First-principles data

Compound & Theory & Remark & Reaction energy for separately adsorbed reactants and products [eV] \\
\hline
reaction IrCp(CO)2* + O* → Ir(cyclo[CCHCHCHCH])(CO)2* + OH* on Ir(211) & optB88-vdW//rev-vdW-DF2 & this method puts whole depositions too far uphill; a pose with a barely broken bond is lower & -0.39 \\